Simulation summary

* PtCoSi2 (Pmn21): DFT-PBEsol calculated density 9.774 g/cm³, average nearest-neighbor distance ⟨dNN⟩ 2.320 Å, cell parameter a 3.421 Å, cell parameter along the b axis 5.245 Å, lattice constant c 5.875 Å, average distance from the Co site to its 10 nearest neighbors 2.555 Å
* AuAg (P-6m2): DFT-PBE calculated density 14.13 g/cm³, average nearest-neighbor distance ⟨dNN⟩ 2.936 Å, cell parameter a 2.936 Å, lattice constant c 4.797 Å, d_min(Au–any atom) 2.936 Å
* ordered Ga0.75In0.25Sb (R3m): DFT (LDA) calculated density 5.752 g/cm³, average nearest-neighbor distance ⟨dNN⟩ 2.642 Å, cell parameter a 4.355 Å, lattice constant c 42.77 Å, average distance from the In site to its 4 nearest neighbors 2.746 Å
* Ta2N3 (P-3m1): DFT-PBEsol calculated density 13.11 g/cm³, average nearest-neighbor distance ⟨dNN⟩ 1.851 Å, cell parameter a 2.995 Å, lattice constant c 6.585 Å, average distance from the Ta site to its 6 nearest neighbors 2.162 Å
* La3GdPt4Bi4 (P-43m), -0.75% [001] uniaxial strain: DFT-PBE calculated density 10.97 g/cm³, average nearest-neighbor distance ⟨dNN⟩ 2.976 Å, minimum first-shell distance around Gd 2.932 Å, longest Gd bond length in the first coordination shell 2.932 Å, average Poisson strain 0.210 %
* PdCo3 (Pm-3m): DFT-PBEsol (remark: doubtful) calculated density 10.16 g/cm³
* cubic strontium nickel tungstate: DFT-PBEsol calculated density 7.082 g/cm³, average nearest-neighbor distance ⟨dNN⟩ 2.095 Å, cell parameter a 7.840 Å, average distance from the Ni site to its 6 nearest neighbors 2.006 Å [measured: Sr2NiWO6 (tetragonal double perovskite, I4/m): density 6.97 g/cm³ (powder, nanostructure, 292 K, X-ray density, nanocrystalline, 49 nm crystallites, XRD Rietveld refinement)]
* Ca2VNbO6 (P4/mmm): DFT-PBE calculated density 4.354 g/cm³, average nearest-neighbor distance ⟨dNN⟩ 2.095 Å, cell parameter a 3.933 Å, lattice constant c 7.889 Å, average distance from the V site to its 6 nearest neighbors 1.966 Å
* ordered Mg0.5Zn0.5S0.75Se0.25 (P3m1): DFT-PBEsol calculated density 3.398 g/cm³, average nearest-neighbor distance ⟨dNN⟩ 2.385 Å, cell parameter a 3.932 Å, lattice constant c 12.94 Å, average distance from the Mg site to its 4 nearest neighbors 2.454 Å
* TiWRuCu (P4mm): DFT-PBEsol calculated density 11.78 g/cm³, average nearest-neighbor distance ⟨dNN⟩ 2.584 Å, cell parameter a 3.112 Å, lattice constant c 5.768 Å, average distance from the Ru site to its 14 nearest neighbors 2.789 Å
* ordered MgS0.25Se0.25Te0.5 (Imm2): DFT-PBE calculated density 4.140 g/cm³, average nearest-neighbor distance ⟨dNN⟩ 2.704 Å, cell parameter a 5.703 Å, cell parameter along the b axis 5.706 Å, lattice constant c 22.85 Å
* ZrRuN2 (R-3m): DFT-PBE calculated density 8.534 g/cm³, average nearest-neighbor distance ⟨dNN⟩ 2.200 Å, cell parameter a 3.320 Å, lattice constant c 13.47 Å, average distance from the Ru site to its 6 nearest neighbors 2.178 Å
* cadmium hafnate (R32): DFT-PBE calculated density 8.324 g/cm³, average nearest-neighbor distance ⟨dNN⟩ 2.123 Å, cell parameter a 5.628 Å, lattice constant c 14.79 Å, average distance from the Hf site to its 6 nearest neighbors 2.109 Å
* InBiO2 (P4mm): PBE+D3(BJ) calculated density 8.106 g/cm³, average nearest-neighbor distance ⟨dNN⟩ 2.278 Å, cell parameter a 3.894 Å, lattice constant c 4.808 Å
* PbFe2O4 (Ama2): DFT-PBE (remark: not the ground state) calculated density 5.538 g/cm³, average nearest-neighbor distance ⟨dNN⟩ 1.958 Å, cell parameter a 8.779 Å, cell parameter along the b axis 9.608 Å, lattice constant c 5.445 Å, average distance from the Fe site to its 4 nearest neighbors 1.905 Å
* LiAlCo4Se8 (F-43m): DFT-PBEsol calculated density 5.881 g/cm³, average nearest-neighbor distance ⟨dNN⟩ 2.365 Å, cell parameter a 10.06 Å, average distance from the Al site to its 4 nearest neighbors 2.430 Å
* LiNbSe3 (R3c): DFT-PBE calculated density 4.981 g/cm³, average nearest-neighbor distance ⟨dNN⟩ 2.504 Å, cell parameter a 6.640 Å, lattice constant c 17.64 Å, average distance from the Se site to its 4 nearest neighbors 2.655 Å
* CsCl-type CsBr (Pm-3m): DFT-PBEsol calculated density 4.610 g/cm³, average nearest-neighbor distance ⟨dNN⟩ 3.679 Å, cell parameter a 4.248 Å, average distance from the Cs site to its 8 nearest neighbors 3.679 Å [measured: density 4.44 g/cm³ (Tl-activated scintillator), a = 4.29 Å (CsCl type)]
* Ga2InAs3 (P3m1): DFT-PBE calculated density 5.153 g/cm³, average nearest-neighbor distance ⟨dNN⟩ 2.517 Å, cell parameter a 4.170 Å, lattice constant c 10.25 Å, average distance from the In site to its 4 nearest neighbors 2.627 Å
* Zn3Mn (Pm-3m): DFT-PBEsol (remark: not the ground state) calculated density 8.018 g/cm³, average nearest-neighbor distance ⟨dNN⟩ 2.639 Å, cell parameter a 3.732 Å, average distance from the Zn site to its 12 nearest neighbors 2.639 Å [measured: a = 3.85 Å (L1_2, alpha, stable below 320 C)]
* manganese(II) sulfate (Cmcm), ↑↓↑↓ spin stacking of (001) planes: DFT-r2SCAN calculated density 3.486 g/cm³, average nearest-neighbor distance ⟨dNN⟩ 1.577 Å [measured: MnSO4 (α, Cmcm): density 3.47 g/cm³ (X-ray density, from lattice constants)]
* PbCdSe2 (Cm): DFT-PBEsol calculated density 7.858 g/cm³, average nearest-neighbor distance ⟨dNN⟩ 2.874 Å, cell parameter a 21.52 Å, cell parameter along the b axis 4.161 Å, lattice constant c 7.170 Å, cell angle beta (conventional cell) 109.4 deg
* ordered WSn0.2Si1.8 (Fmm2): DFT-PBE calculated density 9.973 g/cm³, average nearest-neighbor distance ⟨dNN⟩ 2.607 Å, cell parameter a 4.637 Å, cell parameter along the b axis 23.13 Å, lattice constant c 8.014 Å, average distance from the Sn site to its 10 nearest neighbors 2.715 Å
* PbTiO2Te (Pmm2): DFT-PBEsol calculated density 6.860 g/cm³, average nearest-neighbor distance ⟨dNN⟩ 2.234 Å, cell parameter a 3.705 Å, cell parameter along the b axis 5.044 Å, lattice constant c 5.370 Å, average distance from the Te site to its 2 nearest neighbors 2.767 Å
* HfSnSi2O8 (I-4m2): DFT-PBE calculated density 6.002 g/cm³, average nearest-neighbor distance ⟨dNN⟩ 1.731 Å, cell parameter a 6.626 Å, lattice constant c 6.066 Å, average distance from the Sn site to its 8 nearest neighbors 2.211 Å
* Sc6InSnC2 (Fm-3m), -1% [110] uniaxial strain: DFT-PBE calculated density 4.721 g/cm³, average nearest-neighbor distance ⟨dNN⟩ 2.445 Å, minimum first-shell distance around Sc 2.259 Å, longest Sc bond length in the first coordination shell 2.271 Å, average Poisson strain 0.184 %
* TiAuAg2 (P4/mmm): DFT-PBEsol calculated density 11.38 g/cm³, average nearest-neighbor distance ⟨dNN⟩ 2.801 Å, cell parameter a 3.366 Å, lattice constant c 5.930 Å, average distance from the Ag site to its 14 nearest neighbors 2.988 Å
* barium cadmium niobate (P-3m1): DFT-PBE calculated density 6.349 g/cm³, average nearest-neighbor distance ⟨dNN⟩ 2.187 Å, cell parameter a 5.932 Å, lattice constant c 7.330 Å, average distance from the Nb site to its 6 nearest neighbors 2.018 Å
* TaCd3 (Pm-3m), +1% isotropic strain within the (001) plane: DFT-r2SCAN calculated density 11.01 g/cm³, average nearest-neighbor distance ⟨dNN⟩ 3.013 Å, minimum first-shell distance around Cd 3.013 Å, longest Cd bond length in the first coordination shell 3.045 Å, out-of-plane strain ε⊥ for the (001) orientation -1.152 %
* tetragonal Ruddlesden-Popper Sr3Hf2O7 (I4/mmm): DFT-PBE calculated density 6.759 g/cm³, average nearest-neighbor distance ⟨dNN⟩ 2.200 Å, cell parameter a 4.136 Å, lattice constant c 21.02 Å, average distance from the Hf site to its 6 nearest neighbors 2.075 Å
* Ta3SbSe10 (Pm): DFT-PBE calculated density 5.451 g/cm³, average nearest-neighbor distance ⟨dNN⟩ 2.508 Å, cell parameter a 6.568 Å, cell parameter along the b axis 4.086 Å, lattice constant c 16.62 Å, cell angle beta (conventional cell) 96.80 deg
* TaNb2C3 (C2/m), C2/m order with 50% unlike pairs: DFT-r2SCAN calculated density 9.965 g/cm³, average nearest-neighbor distance ⟨dNN⟩ 2.234 Å, cell parameter a 11.98 Å, cell parameter along the b axis 3.107 Å, lattice constant c 7.588 Å, cell angle beta (conventional cell) 108.1 deg